Computed values

* La6CO5 (#12): r2SCAN meta-GGA orbital-resolved DOS at E_F for La 5d (eV⁻¹ per La atom) 0.50, orbital-resolved DOS at E_F for La 4f (eV⁻¹ per La atom) 0.11, orbital-resolved DOS at E_F for C 2p (eV⁻¹ per C atom) 0.10, orbital-resolved DOS at E_F for O 2p (eV⁻¹ per O atom) 0.038
* YbIrSn (P-62m): r2SCAN meta-GGA average net Bader charge per Yb atom 1.44 e, average net Bader charge per Ir atom -1.65 e, average net Bader charge per Sn atom 0.22 e